Computed values

compound; case; theory; remark; result
BH2F(ads) → BH2(ads) + F(ads) on the Mo(110) surface; -; harmonic transition-state theory on optB88-vdW//rev-vdW-DF2; the same calculation in rev-vdW-DF2 missed its lab check on barriers; "log10(kf/s⁻¹) at 200 °C 6.8; log10(kf/s⁻¹) at 300 °C 7.9; log10(kf/s⁻¹) at 400 °C 8.6; log10 of the reverse rate constant in s⁻¹ at 300 °C, per site at unit coverages 4.4; log10 of the reaction probability per incident gas molecule at 300 °C 0.0"
reaction Ru(MeCp)2* + O* → Ru(cyclo[C(CH2)CHCHCHCH])(MeCp)* + OH* on Ru(0001); -; harmonic transition-state theory on RPBE//rev-vdW-DF2; -; "log10 of the forward reaction rate per site in s⁻¹ at unit coverages and 200 °C -3.5; log10 of the forward reaction rate per site in s⁻¹ at unit coverages and 300 °C -0.6; log10 of the forward reaction rate per site in s⁻¹ at unit coverages and 400 °C 1.4; log10 of the reverse rate constant in s⁻¹ at 300 °C, per site at unit coverages -3.3"
SiH3OC(CH3)(CHC(CH3)(O))* → SiH3* + acac* on Ir(211); acac: acetylacetonate; harmonic transition-state theory on optB88-vdW//rev-vdW-DF2; "the same calculation in rev-vdW-DF2 missed its lab check on barriers; a lower, chelated state may have been missed; the path may rise further; the barrier may be far too high, as the path may not begin at the reactant's lowest pose; it probably has a faster way to split; only an estimate, as no saddle converged; a reactant or product has no intact minimum; further bonds break past the saddle"; "log10(kf/s⁻¹) at 200 °C 9.5; log10(kf/s⁻¹) at 300 °C 10.1; log10(kf/s⁻¹) at 400 °C 10.5"
RhCl(CO)2* → Rh(CO)2* + Cl* on Rh(111) precovered with 3.0 Cl/nm²; 1.01 nm² surface supercell; harmonic transition-state theory on RPBE//rev-vdW-DF2; may be too fast, as any rise to the separated fragments isn't counted; "log10(kf/s⁻¹) at 200 °C 8.2; log10(kf/s⁻¹) at 300 °C 8.9; log10(kf/s⁻¹) at 400 °C 9.5; log10 of the probability of reaction per impinging gas molecule at 300 °C, provided the layer does not block it 0.0"